Calculated properties

Q: What does DFT-r2SCAN give for interstitial H at the coincidence interface of C54 TiSi2(001) with N-terminated wurtzite AlN(000-1) (most stable solute position, coverage one atom per 0.79 nm², 4:9 matching of surface cells, rotation 0.1°, AlN strain 2.5% and 1.9%, lattice setting a ≤ b ≤ c) (remark: an idealized interface, with no sites tried inside the AlN)?
A: The distance from the H solute to the nearest Ti atom is 1.90 angstrom, the distance from the H solute to the nearest Si atom is 2.04 angstrom, the Bader charge of the H solute is -0.62 e and the volume of the Voronoi polyhedron around the H solute is 10.2 Å³.